When HgSr (Pm-3m) (r²SCAN geometry) is calculated with r²SCAN, the ballistic conductance per area (across the (001) plane) is 0.496 ×10¹⁵ S/m², the ballistic conductance per area (across the (110) plane) is 0.557 ×10¹⁵ S/m² and the ballistic conductance per area (across the (111) plane) is 0.592 ×10¹⁵ S/m².
We ran GGA-PBEsol on O4Pd3Sr (Pm-3n) (r²SCAN geometry) (remark: it has a gap, or nearly one, in some functional, so may be no metal) and found that its ballistic conductance per area (across the (001) plane) is 0.0801 ×10¹⁵ S/m², its ballistic conductance per area (across the (110) plane) is 0.0819 ×10¹⁵ S/m² and its ballistic conductance per area (across the (111) plane) is 0.0821 ×10¹⁵ S/m².
When SV3 (I-42m) (r²SCAN geometry) is calculated with LAK, the ballistic conductance per area (across the (001) plane) is 0.434 ×10¹⁵ S/m², the ballistic conductance per area (across the (100) plane) is 0.307 ×10¹⁵ S/m², the ballistic conductance per area (across the (110) plane) is 0.306 ×10¹⁵ S/m², the ballistic conductance per area (across the (101) plane) is 0.417 ×10¹⁵ S/m² and the ballistic conductance per area (across the (111) plane) is 0.402 ×10¹⁵ S/m².
When CaP2Ru2 (I4/mmm) (r²SCAN geometry) is calculated with r²SCAN, the ballistic conductance per area (across the (001) plane) is 0.476 ×10¹⁵ S/m², the ballistic conductance per area (across the (100) plane) is 0.378 ×10¹⁵ S/m², the ballistic conductance per area (across the (110) plane) is 0.360 ×10¹⁵ S/m², the ballistic conductance per area (across the (101) plane) is 0.389 ×10¹⁵ S/m² and the ballistic conductance per area (across the (111) plane) is 0.369 ×10¹⁵ S/m².